Calculated properties

[HSE06-D3(BJ)//r²SCAN+rVV10] hydroxylated m-HfO2(001) (7.6 bridging OH nm⁻²), reaction O-H* + O-HfCl3* → (O)2HfCl2* + HCl (later ligand exchange; following O-H* + HfCl4 → O-HfCl3* + HCl; the grafted Hf is bonded to two O and one OH of the surface; one surface proton has also moved), slab model with a 1.06 nm² lateral cell (remark: r2SCAN+rVV10 missed its lab check on barriers; may be largely strain; the saddle may be that of another motion): ΔE‡ = 1.49 eV, reverse activation barrier with an intermediate as starting state = 0.79 eV, E_a,overall incl. desorption (largest energy increase from any state to a later one) = 1.88 eV
[transition-state theory on r²SCAN+rVV10] bare ruthenium(0001), reaction Ru(tmm)(CO)3 → C7H5O3Ru* + H* (by C-H scission; Ru(tmm)(CO)3 = tricarbonyl(trimethylenemethane)ruthenium) at a full inhibitor layer of ethanethiol (bound by EtSH → C2H5S* + ½ H2; 6.3 per nm²), less one molecule per cell,, A = 1.57 nm², P = 10 Pa (remark: not checked against measurements; an unconfirmed saddle; assumes that the H is carried off; the inhibitors move aside, over an unknown barrier; with estimated vibrations): log10 of the net rate per site in s⁻¹ at 150 °C, ignoring competing reactions = -20.9, log10 of the net rate per site in s⁻¹ at 250 °C, ignoring competing reactions = -17.2, log10 of the net rate per site in s⁻¹ at 350 °C, ignoring competing reactions = -14.6
[DFT-r2SCAN] non-crystalline In-Zn oxide of metal composition In:Zn = 1:5, In atom (bonded to 6 O; 2.54 Å from the defect) at interstitial H (charge -1; as H on metal; nearest metals Zn at 1.7 Å, Zn at 1.9 Å, In at 2.5 Å, Zn at 2.6 Å and Zn at 2.7 Å) (remark: not checked against measurements; a learned potential made the glass; usually not the lowest form at this charge; without the cell's charged background, about 0.2 eV higher per unit of positive charge; with the core hole its sign may differ): initial-state In 1s core-level shift (CLS) from the mean In binding energy in the defect-free film = -0.12 eV, initial-state In 1s core-level shift (CLS) from the same atom's binding energy in the pristine structure = 0.29 eV
[ωB97M-V//ωB97X-D3(BJ)] the gas-phase dissociative electron attachment e⁻ + CF3OO → CF3O + O⁻, parent molecule: trifluoromethylperoxyl radical (remark: not checked against measurements): reaction threshold energy from thermochemistry at 0 K = 1.18 eV
[PBEsol + Landauer transport] Al_Ni substitution at the Σ3 (112)[1-10] STGB in CsCl-type NiAl, with 1.24 solute atoms per square nanometre (remark: the same calculation in r2SCAN missed its lab check on pure metals' clean boundaries; may not be converged): impurity-induced excess boundary resistance (resistance × area) = 0.036 fΩ m², resistance-area product = 0.316 fΩ m², electron reflection coefficient R (mean) = 25.0 %, area-normalized Landauer conductance = 0.7887 ×10¹⁵ S/m²
[DD-PBE0 on r²SCAN geometries] an extra Ru atom in amorphous La2Si2O7, Fermi level at mid-gap (remark: not checked against measurements; a learned potential made the glass): preferred charge state = 2 e
[r²SCAN-D4/SMD//B3LYP-D4] acid hydrolysis of the Si–C bond in Si(OH)3-CH2SiH3 (a cluster model of SiC or SiCO) by H3O⁺ in aqueous solution, dissociative route in 1 M etchant with 3 extra explicit solvent waters (remark: this method missed its lab check; probably too high, as the hydronium must stay beside the bond): Gibbs energy of activation at 25 °C taken as the largest increase from the reactants or any preceding minimum = 146.1 kJ/mol, log10 of the Eyring rate constant per bond (s⁻¹) at 25 °C and 1 M etchant = -12.8
[RPBE] Ru at the Cu(111)‖3C-SiC(111) coincidence interface, SiC being Si-terminated, 1 solute per 0.72 nm², 13:9 surface unit cell match, twist angle 13.9°, SiC strain -1.4% and -1.4% (remark: the same calculation in r2SCAN missed its lab check; an idealized interface, with no sites tried inside the SiC; the conductor would break within itself first; includes a transfer of charge that parted faces wouldn't have): ΔW_sep per solute atom (Rice-Wang), solute on the SiC fracture surface, negative for embrittlement = -0.15 eV
[ωB97M-V/SMD//B3LYP-D4] hydrolysis of the Si–N bond in the silicon nitride cluster model Si(NH2)2(OH)-NH2 by water in aqueous solution, associative route in pure H₂O, 3 explicit waters in addition to the reactants (remark: this method missed its lab check; ωB97M-V's Si-N barriers are far below those from measured etch rates): Gibbs energy of activation at 25 °C taken as the largest increase from the reactants or any preceding minimum = 59.4 kJ/mol, log10 of the Eyring rate constant per bond (s⁻¹) in pure water at 25 °C = 2.4
[PBE0-D3(BJ)] gaseous AuMe3(vtms), vtms: vinyltrimethylsilane: minimum Au-C distance from the central atom to a ligand = 2.047 Å, longest Au–C distance from central atom to ligand = 2.331 Å, IAO net atomic charge on the central gold atom = 1.01 e, net atomic charge of the central gold atom by Bader partitioning = 0.42 e
[r²SCAN+rVV10] α-cristobalite SiO2(101) with 4.9 single silanols per nm², surface O atom (bonded to Si, and to Sn of the adsorbate; 0.4 Å below the adsorbate-free surface's top heavy atom) beside the adsorbed product of the step O-Sn(NMe2)3* + H2O → O-Sn(NMe2)2(OH)* + HNMe2 (earlier: Sn(NMe2)4 binds at O-H and loses NMe2 as HNMe2), coverage 0.61 per nm² (remark: the product may have lower forms): bond length d(O-Si) = 1.59 Å, bond length between surface O and adsorbate Sn = 1.95 Å
[ωB97M-V//ωB97X-D3(BJ)] the gas-phase ligand exchange SiH(CH3)3 + Al(CH3)3 → Si(CH3)4 + AlH(CH3)2 (remark: not checked against measurements): activation enthalpy at 298 K relative to the separated reactants on the singlet surface = 90.9 kJ/mol